Crystal  System  Theory  Remark  Cl-Al separation at the saddle point (bond formed in the reaction) [angstrom]  Si-F separation at the saddle point (bond formed in the reaction) [angstrom]  Silicon-chlorine distance in the transition-state geometry, for the bond that breaks [angstrom]  Fluorine-aluminum distance in the transition-state geometry, for the bond that breaks [angstrom]  Lower bound on the magnitude of the transition-state imaginary frequency [cm-1]
amorphous Al2O3 film surface carrying 7.2 fluorine atoms per nm²  ligand transfer F* + SiCl(CH3)3 → Cl* + SiF(CH3)3, which hands Cl to a top Al atom (originally bonded to 2 O and 2 F), 1.11 nm² cell  r2SCAN+rVV10  one patch of a glass that a learned potential made; the surface is metastable, as it has a lower form  2.22  1.93  2.54  1.82  119